The (001) surface of CoNiB2 (Amm2) was studied in r2SCAN, where its surface energy per unit area equals 2.29 J/m2.

Within r2SCAN, the (103) surface of MgBeSi2As4 (I-4) (remark: may be polar) is found to have a surface energy per unit area of 0.88 J/m2.

Within r2SCAN, the Li$_2$Ti$_5$Mo$_3$O$_{20}$(010) surface (Pnc2, No. 30) is found to have a surface energy per unit area of 1.11 J/m2.

The (110) surface of Ni2B (Fm-3m) (no spin) was studied in r2SCAN, where its surface energy per unit area equals 2.32 J/m2.

Within r2SCAN+U, the AlCrO$_3$(0001) surface (R3c, No. 161) (remark: may be polar) is found to have a surface energy per unit area of 1.90 J/m2.

Within r2SCAN, the (010) facet of AlOF (aluminum fluoride oxide) (Pmn2$_1$, No. 31) is found to have a surface energy per unit area of 0.51 J/m2.

the LiAlP$_2$S$_6$(2$\bar{1}$$\bar{1}$2) surface (P$\bar{3}$1c, No. 163) was studied in r2SCAN+rVV10, where its surface energy per unit area equals 0.50 J/m2.

The (011) surface of AgGeSbSe3 (P21/c) was studied in r2SCAN, where its surface energy per unit area equals 0.21 J/m2.

The (100) surface of Zn2P2S (I-4m2) was studied in r2SCAN (remark: perhaps lowered by a distortion), where its surface energy per unit area equals 0.69 J/m2.

Within r2SCAN, the HgAs$_2$O$_6$(10$\bar{1}$2) surface (P$\bar{3}$1m, No. 162) is found to have a surface energy per unit area of 0.64 J/m2.

Within r2SCAN, the TiNiPd$_2$(010) surface (Cmcm, No. 63) (without spin polarization) is found to have a surface energy per unit area of 2.10 J/m2.

Within r2SCAN, the ErPtGa$_5$(102) surface (P4/mmm, No. 123) is found to have a surface energy per unit area of 0.96 J/m2.

the LiHg$_2$Cd$_4$Ga(101) surface (I4/mcm, No. 140) was studied in r2SCAN, where its surface energy per unit area equals 0.40 J/m2.

Within r2SCAN, the Hf$_6$CN$_5$(10$\bar{1}$) surface (C2/m, No. 12) is found to have a surface energy per unit area of 1.74 J/m2.

the BaAg$_2$SiTe$_4$(100) surface (I$\bar{4}$2m, No. 121) was studied in r2SCAN+rVV10, where its surface energy per unit area equals 0.36 J/m2.

Within r2SCAN+rVV10, the Ba$_4$O$_3$(01$\bar{1}$8) surface (R$\bar{3}$m, No. 166) is found to have a surface energy per unit area of 0.43 J/m2.

the YPtSi$_3$(112) surface (I4mm, No. 107) was studied in r2SCAN, where its surface energy per unit area equals 1.04 J/m2.

the KIrO$_2$(0001) surface (P6$_3$/mmc, No. 194) was studied in r2SCAN, where its surface energy per unit area equals 0.84 J/m2.

Within LDA, the U$_8$TiMo$_2$Ru(001) surface (Pmmm, No. 47) is found to have a surface energy per unit area of 2.54 J/m2.

Within r2SCAN, the PtZn$_4$(131) surface (Cmcm, No. 63) is found to have a surface energy per unit area of 1.07 J/m2.

the HfSnO$_4$(10$\bar{1}$) surface (P2$_1$/c, No. 14) was studied in r2SCAN, where its surface energy per unit area equals 1.59 J/m2.

the ZnSi$_2$O$_5$(010) surface (Cccm, No. 66) was studied in r2SCAN, where its surface energy per unit area equals 0.79 J/m2.

Within r2SCAN+rVV10, the (As$_2$)(S$_6$)$_2$(As$_4$O$_6$)$_2$(01$\bar{1}$2) surface (R$\bar{3}$m, No. 166) is found to have a surface energy per unit area of 0.10 J/m2.

Within r2SCAN, the (01-11) surface of BaMg2N2 (P-3m1) is found to have a surface energy per unit area of 0.58 J/m2.

the LaOsGe$_3$(105) surface (I4mm, No. 107) was studied in r2SCAN+rVV10, where its surface energy per unit area equals 1.56 J/m2.

Within r2SCAN, the LaYSn$_2$O$_7$(101) surface (Imma, No. 74) is found to have a surface energy per unit area of 1.39 J/m2.

Within r2SCAN+rVV10, the Zn$_4$In$_2$As$_3$I$_5$(010) surface (Pmm2, No. 25) (another termination) (remark: may be polar) is found to have a surface energy per unit area of 0.61 J/m2.

Within r2SCAN+rVV10, the (10-12) surface of KLiZn2As2 (P-3m1) is found to have a surface energy per unit area of 0.60 J/m2.

the MnNiAs(111) surface (P4/nmm, No. 129) was studied in r2SCAN, where its surface energy per unit area equals 1.06 J/m2.

Within PBEsol, the (112) surface of TlCd4O4 (I4/m) is found to have a surface energy per unit area of 0.49 J/m2.

the Mg$_2$ZnN$_2$(11$\bar{2}$0) surface (P3m1, No. 156) was studied in r2SCAN, where its surface energy per unit area equals 1.24 J/m2.

the WCrSi$_4$(11$\bar{2}$2) surface (P6$_4$22, No. 181) (without spin polarization) was studied in r2SCAN, where its surface energy per unit area equals 2.07 J/m2.